Computed values

| Crystal | Symmetry | Case | Theory | Remark | Result |
|---|---|---|---|---|---|
| AuNaS₂ | #12 | - | PBEsol | - | modulus of rigidity (Hill average) 13.37 GPa; E_Hill 35.68 GPa; Poisson's ratio (Hill) 0.334; polycrystalline P-wave velocity 3.207 km s⁻¹; isotropic aggregate VS 1.600 km s⁻¹ |
| GaAlSe₃ | #9 | - | PBEsol | - | mean electronic dielectric constant ε∞ 5.800; static refractive index n(0) averaged over directions 2.408 |
| TaNbAsP | Pmm2 | - | r2SCAN | - | DOS near EF (about ±0.2 eV) 0.093 states/eV per atom |
| BaSrLaRuO6 | R3 | - | SCAN0 | not the ground state | largest on-site spin moment 2.245 Bohr magnetons |
| ordered Sn₀.₆Ge₀.₂Si₀.₂ | #160 | - | PBEsol | - | E_form 0.08 eV atom⁻¹ |
| SnAlAgSe₄ | #82 | - | PBEsol | - | lowest optical-branch frequency at the BZ center (negative for an imaginary mode) 46.82 cm^-1 |
| η-Sn₄Au | #68 | +0.8% biaxial strain in the (010) plane | SevenNet-l3i5 (machine-learned potential) | without LO-TO splitting | ω_max(Γ) 117 cm^-1 |
| sodium tin bromide (NaSnBr₃) | #36 | - | GLLB-SC | - | electron band mass 0.66 m_e |